DFT results

Rb3RhH6 in P-3m1
functional: DFT (r2SCAN)
scattering efficiency S of the strongest band at Raman shifts from 1800 to 2800 cm⁻¹: 31.7 10⁻⁹ per cm and steradian

Sr2RuH6 in Fm-3m
functional: DFT (r2SCAN)
scattering efficiency S of the strongest band at Raman shifts from 1800 to 2800 cm⁻¹: 0.0 10⁻⁹ per cm and steradian

TlBH4 (thallium(I) borohydride) in Cmcm
functional: DFT (r2SCAN)
scattering efficiency S of the strongest band at Raman shifts from 1800 to 2800 cm⁻¹: 433.0 10⁻⁹ per cm and steradian

K2ReH9 (potassium nonahydridorhenate) in P-62m
functional: DFT (r2SCAN)
scattering efficiency S of the strongest band at Raman shifts from 1800 to 2800 cm⁻¹: 266.7 10⁻⁹ per cm and steradian